DFT results

Formula; Space group; Case; Functional; Remark; Formation energy [eV]
Ta3W2Mo2P7; No. 156; neutral interstitial B atom, 42-atom supercell, referenced to the pure elements; DFT (PBEsol); -; 1.67
YbBi2O4I; No. 123; neutral antisite Bi on the I sublattice, 32-atom supercell, referenced to the pure elements; r2SCAN meta-GGA; doubtful; 2.79
CsGaBr4 (cesium tetrabromogallate); No. 62; neutral Cs monovacancy, 24-atom supercell, referenced to the pure elements; DFT-LDA; doubtful: it includes the strain energy of another functional's geometry; 5.43
CaAuF4; I4/mcm; neutral Au vacancy, 24-atom cell, from the pure elements; r2SCAN meta-GGA; doubtful; 0.31
Y2Ta2C3; P-1; neutral Y-on-Ta antisite, 35-atom cell, from the pure elements; r2SCAN meta-GGA; -; 1.08
In3Al2AsSb4; No. 44; neutral Sb monovacancy (site 3 of 4), 30-atom supercell, referenced to the pure elements; DFT (PBEsol); -; 3.31
Cs3RbCd2Pb2; No. 6; neutral Cs monovacancy (site 3 of 3), 32-atom supercell, referenced to the pure elements; r2SCAN+rVV10; -; 1.32
Ca2Pt4CuGe3; No. 115; neutral Ca monovacancy, 30-atom supercell, referenced to the pure elements; MACE-MPA-0 (machine-learned potential); -; 3.19